Simulation summary

Crystal, Space group, System, Method, Remark, Result
K atom occupying an Ru site in amorphous Ru80P20, -, site-averaged, PBEsol on r²SCAN geometries, not checked against measurements; a learned potential made the glass, E_sub (vs. bulk K and bulk Ru) 4.23 eV
monoclinic HfO2, "P21/c, no. 14", "(Sc_Hf–C_O) defect complex, charge +1, at a 3-fold site of O, C1 symmetry, local vibrational mode: the only one, mainly a stretch of O-C", r2SCAN, "its lab check passed, but had no case like this; the ground state's spin is unsure", ¹²C→¹³C isotope shift of the harmonic frequency for the defect's C atom -29.7 1/cm; ¹⁶O → ¹⁸O isotope shift of the harmonic frequency for an O atom 1.32 Å from the defect C atom -26.6 1/cm
amorphous ternary oxide containing indium and gallium in a mole ratio of 2 to 1, -, "O atom (bonded to 3 In and 1 Ga; 2.61 Å from the defect) at an O vacancy holding one H (charge -1; as H on metal; the missing O was bonded to 1 In and 2 Ga; nearest metals Ga at 1.7 Å, Ga at 1.9 Å, In at 1.9 Å, In at 3.2 Å and In at 3.3 Å)", HSE06 on r²SCAN geometries, "such values missed their lab check; a learned potential made the glass; it may ionize in a larger cell; metals trap two of the electrons, and in HSE06 such forms are almost never as stable as charge +1", nuclear quadrupole coupling constant C_Q of ¹⁷O -3.26 MHz
gas-phase insertion MoHCp(CO)3 + SiH2 → Mo(SiH3)Cp(CO)3, -, -, PW6B95-D3(BJ)//ωB97X-D3(BJ), the same calculation in ωB97M-V missed its lab check on activation energies; a lower saddle may exist; one step's saddle wasn't found in DFT, "ΔHTS (298 K, singlet, step 2 of 2, vs. separated reactants) -88.8 kJ mol⁻¹"
Os, "P63/mmc, no. 194", pure shear stress on the (0001) plane in the [2-1-10] direction, r2SCAN, past the first instability in r2SCAN, shear stress (true) at 10.5% applied shear strain 24.3 GPa; shear stress (true) at 12.2% applied shear strain 26.2 GPa; shear stress (true) at 14% applied shear strain 27.3 GPa; shear stress (true) at 15.6% applied shear strain 27.6 GPa; shear stress (true) at 17.5% applied shear strain 27.1 GPa; shear stress (true) at 21% applied shear strain 22.9 GPa
Ta2C, P-3m1, Pt on Ta's site, optB86b-vdW on r²SCAN geometries, not checked against measurements, "defect formation energy of dissolved Pt, chemical potentials fixed by bulk Pt and bulk Ta 2.14 eV"
antiparallel bilayer of MoS2 sliding from AbA BaB to AbA CbC stacking, -, "anion positions in capital letters, lowest atomic plane first", optB86b-vdW, not checked against measurements, maximum interlayer shear stress for sliding out of AbA BaB stacking 567 MPa
A-type La2O3, -, "(Sr_La–Si_La) defect complex, charge -2, C1 symmetry, atom: the defect's Si, with 3 O as neighbours", r2SCAN, the structure may be metastable in r2SCAN, Einstein frequency along the stiffest axis (all other atoms fixed) 492 1/cm; Einstein wavenumber along the intermediate principal axis (all other atoms fixed) 468 1/cm; lowest principal Einstein frequency of the atom with the rest of the lattice held fixed 354 1/cm
"solid Ce(C13H32N3Si2)2(C6H16NSi) (C13H32N3Si2 has SMILES CC(C)N=C([N-]C(C)C)N([Si](C)(C)C)[Si](C)(C)C, C6H16NSi has SMILES CC(C)[N-][Si](C)(C)C)", -, "molecular crystal, space group P21/c, 4 formula units per primitive cell", rev-vdW-DF2, -, density 1.200 g/cc; cell edge length parallel to the unique axis 15.694 Å
amorphous oxide with a metal composition of In:Ga:Zn = 3:2:1, -, "O atom (bonded to 3 In and 1 Ga; 3.22 Å from the defect) at interstitial H (charge +1; as a hydroxyl; nearest metals In at 2.6 Å, In at 2.7 Å, In at 2.7 Å, Ga at 2.8 Å and In at 3.0 Å)", r2SCAN, "not checked against measurements; a learned potential made the glass; without the cell's charged background, about 0.2 eV higher per unit of positive charge; with the core hole its sign may differ", "initial-state O 1s core-level binding energy shift relative to the O average in the defect-free film -0.05 eV; initial-state contribution to the O 1s binding energy shift, referenced to the same atom with no defect present 0.16 eV"
Ag2Ca, "Imma, no. 74", "J ⟂ [100] within the (001) surface plane, single crystal, Fuchs-Sondheimer-type diffuse surfaces with p = 0", r²SCAN + a Boltzmann size-effect model, not checked against measurements; its bulk resistivity comes from a calculation that missed its lab check, square-wire resistivity at 295 K and 5 nm linewidth 39.5 μΩ-cm; square-wire resistivity at 295 K and 10 nm linewidth 25.1 μΩ-cm; square-wire resistivity at 295 K and 20 nm linewidth 17.6 μΩ-cm
a 3-atom Sn cluster on bare C54-TiSi2(001), -, lowest flat-lying form, r²SCAN+rVV10, "the thin slab distorts; the surface is metastable, as it has a lower form", shortest Sn-Sn distance in the cluster 2.94 Å; shortest bond length to surface Si 2.60 Å; cluster net charge from Bader analysis -0.30 e; net spin magnetization of the cluster by Hirshfeld partitioning 0.0 Bohr magnetons; adhesion energy relative to the free cluster frozen in its supported geometry (positive = bound) 7.26 eV
amorphous In-Ga oxide (In:Ga = 3:1), -, "O atom (bonded to 2 In and 1 Ga at 1.87 to 2.16 Å), defect-free, quenched sample 8", r²SCAN with semicore states, such values missed their lab check; a learned potential made the glass, nuclear quadrupole coupling constant C_Q of ¹⁷O 4.22 MHz
an O vacancy near the interface of SiO2 on Si(001) (model 3), -, "0.9 Å into the Si from interface 1, total charge 0, reaction: Si-Si + H2O → Si-OH + H-Si", r2SCAN, one path at one site in one model; the bonds that change differ from those named; not checked against measurements, reverse barrier 1.46 eV
α-AlF3(01-12) (CN = 5 site), -, "top Al atom (originally bonded to 5 F) carrying 1 CF3COO (the surface has 1 F fewer), simulation cell with a 1.92 nm² cross-section parallel to the surface", r²SCAN+rVV10, -, Bader charge of the Al atom 2.66 e; total ligand charge from Bader analysis -0.85 e; outward displacement Δz of the aluminum atom 0.17 Å; smallest bond length linking the aluminum atom to the surface 1.79 Å; number of remaining Al–surface bonds 5
CH3CH2OH* → CH3CHOH* + H* on Mo(110) already carrying 4.5 × 10¹⁴ N(CH3)2/cm², -, 1.12 nm² of surface per periodic cell, RPBE//rev-vdW-DF2, "the layer rearranges into a higher form than its reference, and a lower one may exist; the reactant is unbound in this method, so this means little", activation energy (Ea) relative to the adsorbed reactant state 1.26 eV
amorphous ternary oxide containing gallium and zinc in a mole ratio of 1 to 1, -, "O atom (neighbours Ga at 1.82 Å (which has 4 O), Ga at 1.93 Å (5 O), Zn at 2.01 Å (4 O); 1.91 Å from the defect) at an O vacancy (charge +2; the missing O was bonded to 2 Ga and 1 Zn; nearest metals Zn at 2.1 Å, Ga at 2.1 Å, Ga at 2.5 Å, Ga at 3.1 Å and Ga at 3.7 Å)", r²SCAN ΔSCF, "not checked against measurements; a learned potential made the glass; includes a lasting rearrangement of the glass; without the cell's charged background, about 0.2 eV higher per unit of positive charge", O 1s core-level shift (CLS) from the mean O binding energy in the pristine film 0.26 eV
glassy Al3O3N, -, "reaction Al-N + H2 → Al-H + H-N of one molecule with one Al-N bond, r(Al–N) = 1.93 Å, one bond chosen for a low product energy, attacked AlO_2N_2, leaving NAl_4, angles to the bond 100°, 107°, 107°", transition-state theory on r²SCAN+rVV10, not checked against measurements; a learned potential made the glass; other bonds change too; the search is unsure in glasses with a metal; no tunnelling or back reaction, "log10 of the reaction rate constant k in s⁻¹ at 400 °C, starting from the molecular precursor state beside the bond 5.2; common logarithm of the rate per bond in s⁻¹ at sorption equilibrium with 1 bar of gas at 400 °C -12.2; log10 of the reaction rate constant k in s⁻¹ at 900 °C, starting from the molecular precursor state beside the bond 8.6; common logarithm of the rate per bond in s⁻¹ at sorption equilibrium with 1 bar of gas at 900 °C -4.2"
"Ti(CH3)Cl3 + (CH3)2NNH2 → Ti(CH3N(CH3)NH)Cl3 + CH4 (protonolysis, gas phase)", -, -, r²SCAN-D4//ωB97X-D3(BJ), the same calculation in ωB97M-V missed its lab check on activation energies, activation enthalpy at 298 K relative to the separated reactants on the singlet surface 22.1 kJ mol⁻¹
InP (F-43m) with Y on 6.25% of the In sites (1.2×10²¹ cm⁻³), -, "periodic array of neutral dopants, at the undoped r2SCAN+rVV10 lattice, no spin-orbit coupling", TASK on r²SCAN geometries, not checked against measurements, computed band gap Eg of the undoped host 1.814 eV; computed gap between occupied and unoccupied bands of the doped supercell at the sampled k-points 2.071 eV
amorphous oxide with a metal composition of In:Ga:Zn = 1:4:1, -, "O atom (bonded to 3 Ga; 3.84 Å from the defect) at interstitial H (charge -1; as H on metal; nearest metals In at 1.7 Å, Ga at 2.6 Å, In at 2.7 Å, Ga at 2.8 Å and Zn at 2.8 Å)", r2SCAN, "not checked against measurements; a learned potential made the glass; usually not the lowest form at this charge; without the cell's charged background, about 0.2 eV higher per unit of positive charge; with the core hole its sign may differ", "initial-state O 1s core-level binding energy shift relative to the O average in the defect-free film 0.62 eV; initial-state contribution to the O 1s binding energy shift, referenced to the same atom with no defect present 0.04 eV"
CoSi, "P213, no. 198", "B20 structure, shear plane (001), shear direction [010], other stress components held at zero", PBEsol, not checked against measurements, engineering shear strain γm corresponding to the stress maximum 16.6 %
aqueous [Hf(C2H3O2)2(OH)4]²⁻, -, "distorted pentagonal bipyramidal, singlet, ligand bound by 3 carboxyl O; ligand, in any protonation state: acetate", B3LYP-D4/C-PCM with no outer waters, -, d(O–H) of the most positively charged hydrogen 0.966 Å; ZPE 394.0 kJ mol⁻¹; hafnium coordination number (CN) 7
ZrSiO4, "I41/amd, no. 141", Ru_Zr, DD-RSH-CAM, -, "PL FWHM (300 K, electron capture, initial charge 0) 0.91 eV"
SiClCH3* → SiCH3* + Cl* on Co/Si-terminated CoSi2(110), -, -, r²SCAN+rVV10//rev-vdW-DF2, not checked against measurements, ΔE_rxn (species adsorbed separately) -0.62 eV
zincblende GaP, -, "(Si_Ga–Si_Ga) defect complex, charge +1, C2v symmetry, local vibrational mode: the highest of 6, shared by the defect's Si and Si", PBEsol at r²SCAN's lattice, -, "harmonic mode frequency ω (64-site supercell, Brillouin zone sampled at one point) 433 1/cm"
adsorbate-free Al(111) surface, -, "ordered monolayer of the thiol C12H23F3S (R-SH → RS* + ½ H2, R = 12,12,12-trifluorododecyl)", optB88-vdW on rev-vdW-DF2 geometries, this kind of calculation missed its lab check, "surface coverage that minimizes the energy per molecule (out of 3.63, 4.15 and 4.84) 3.63 molecules/nm²"
TiAl, P4/mmm, "(101) surface, L10 structure, 15.6 Å slab, relaxed in the 1×1 cell, cut between atomic planes 1.42 Å apart, with Ti and Al outermost on both sides, for the Al atom 1.34 Å below the outermost atom", r2SCAN, r2SCAN probably overstates the clean faces' magnetism, outward displacement from the ideal bulk position 0.07 Å; lateral atomic relaxation from the bulk-truncated position 0.04 Å; QTAIM atomic charge -0.65 e; nearest-neighbour Al-Al distance 2.758 Å; atomic magnetic moment 0.02 Bohr magnetons
adsorbed SiHCl2 on Si-terminated NbSi2(10-12) carrying 16.3 pre-adsorbed F per nm², -, 1.53 nm² of surface per periodic cell, rev-vdW-DF2, "the surface itself rearranges; the layer rearranges into a higher form than its reference, and a lower one may exist; an adsorbed state may be short-lived; the layer has a lower arrangement that the search missed; may include a further rebuilding of the surface", sum of net atomic Bader charges over the adsorbate 0.19 e; ΔΦ_ads -0.11 eV; largest harmonic frequency of the adsorbed species 2203 1/cm
β-Ga2O3, -, "(Li_i–Li_Ga) defect complex, charge 0, spin 1/2, on the Ga site with 4 O at a mean 1.84 Å, about C1 symmetry, nucleus: Ga with 6 O at 1.93 to 2.06 Å, 2.0 Å from the atom with the most spin", r²SCAN on HSE06 geometries, "a lower, rearranged state exists", e²qQ/h for ⁶⁹Ga 11.4 MHz; spin density integrated over the atom's Voronoi cell -0.007 electrons
hydroxylated (001) face of anatase-phase TiO2 bearing 4.7 terminal OH groups per square nanometer, -, "Ti atom (in C2H8NOTi; bonded to O and N, and to 2 O of the surface) of the adsorbed product of the step (O)2Ti(NMe2)2* + H2O → (O)2Ti(NMe2)(OH)* + HNMe2 (earlier: Ti(NMe2)4 binds at O-H and loses NMe2 as HNMe2, then the grafted group loses NMe2 as HNMe2 to another O-H), adsorbate coverage of 0.78 per nm²", r²SCAN ΔSCF on r²SCAN+rVV10 geometries, "not checked against measurements; the real surface's full reconstruction is left out; one NMe2 had taken a further hydrogen beforehand, which the equation doesn't show; the product may have lower forms; less sure for a transition metal in a compound", initial-state part of the Ti 2p3/2 shift (relative to Ti bonded to 4 N in gaseous Ti(NMe2)4) 3.14 eV
beta-Si3N4, "P63/m, no. 176", "(Si_N–Al_Si) defect complex, charge +1, spin 1/2, on the N site with 3 Si at a mean 1.73 Å, about C1 symmetry, nucleus: N with 3 Si at 1.72 to 1.73 Å, 3.09 Å from the atom with the most spin", HSE06, this charge is never the stable one, PAW-sphere p spin population of the atom 0.027 electrons